| Crystal | Symmetry | Functional | Remark | Result |
|---|---|---|---|---|
| Cu2SrGeS4 | I-42m, no. 121 | diffusion Monte Carlo on cohesion (with LDA's fixed nodes) | - | E_coh (DMC) 3.74 eV per atom |
| Hf6RuGa2 | P-62m | r²SCAN | - | atomic volume 20 Å^3/atom |
| V3N2 | R-3c, no. 167 | r²SCAN | - | heat of formation -1.2 eV per atom |
| Ca2PF | Pmmn, no. 59 | r²SCAN | - | net magnetic moment μ 0.0 μB/atom |
| K3O3N | I4cm, no. 108 | r²SCAN | - | volumetric mass density 2.24 g/cm3; E_hull (compound itself excluded from the hull) 22 meV/atom; cohesive energy E_c 3.34 eV per atom |
| Al4FeMn3 | I4/mmm, no. 139 | r²SCAN | the magnetic order is undecided | maximum atomic magnetic moment μ_max 3.17 μB; magnetization 0.00 T; spin polarization ratio at the Fermi energy (absolute value) 0.00 %; min(E_non-FM) − E_FM -44 meV per magnetic atom |
| GaAlBi2 | I-42d | r2SCAN+rVV10 | - | bulk modulus 45 GPa |
| CuBi3O6 | P2/m, no. 10 | r2SCAN+U | - | atomic volume 15 Å^3/atom |